DFT results

Crystal	Space group	System	Functional	Result
RhNiGe4	C2/m	-	PBEsol	density of states within about 0.4 eV of the Fermi level 0.380 states/eV per atom
BaSrMg4	F-43m	-	LAK	density of states within about 0.4 eV of the Fermi level 0.768 states/eV per atom
MgHfZn11	P-1	Ag substituting for Zn (site 5 of 7), 1 in 22	r2SCAN+SOC	density of states within about 0.4 eV of the Fermi level 0.227 states/eV per atom
Nb9Bi2S16	Cm	close pair	rVV10	density of states within about 0.4 eV of the Fermi level 0.513 states/eV per atom; interaction energy of the pair (negative for attraction) 0.102 eV
NbRh	Pmma	-	LDA	density of states within about 0.4 eV of the Fermi level 0.898 states/eV per atom
RuPdSi4	R-3m	Al at the Si position (4-fold site), 6.25% Al doping	r2SCAN+rVV10	density of states within about 0.4 eV of the Fermi level 0.385 states/eV per atom
Sc4Ga3Ge	Pmm2	-	r2SCAN+rVV10	density of states within about 0.4 eV of the Fermi level 0.656 states/eV per atom
Zr3RuAl3Ge2	P31m	Si substituting for Ge, 1 in 6	BEEF-vdW	density of states within about 0.4 eV of the Fermi level 0.551 states/eV per atom